Simulation summary

r²SCAN run on rutile-type TaO2 finished: states at the Fermi level = 0.37 per eV per atom
r²SCAN run on Mo2FeB2 (molybdenum iron boride) (#71) finished: states at the Fermi level = 0.39 per eV per atom
r²SCAN run on Ni2PdTe4 (nickel palladium telluride) (#227) finished: states at the Fermi level = 0.51 per eV per atom
r2SCAN+U run on Ba3Nb2MoO9 (barium niobium molybdenum oxide) (#164) finished: states at the Fermi level = 0.15 per eV per atom
r²SCAN run on Dy6Co2Al (Immm) finished: states at the Fermi level = 0.62 per eV per atom
r²SCAN run on Hf2Fe12P7 (hafnium iron phosphide) (#174) finished: states at the Fermi level = 0.26 per eV per atom
r²SCAN run on NiIr2Zn8 intermetallic (#71) finished: states at the Fermi level = 0.29 per eV per atom
r²SCAN run on YSc intermetallic (#8) finished: states at the Fermi level = 0.80 per eV per atom
r²SCAN run on YScAgIn intermetallic (#216) finished: states at the Fermi level = 0.62 per eV per atom
r²SCAN run on Hf3Mn2Pt intermetallic (#123) finished: states at the Fermi level = 0.35 per eV per atom
r²SCAN run on Ca4Zn (P-421c) finished: states at the Fermi level = 0.77 per eV per atom
r²SCAN run on YRh5In4 intermetallic (#123) finished: states at the Fermi level = 0.55 per eV per atom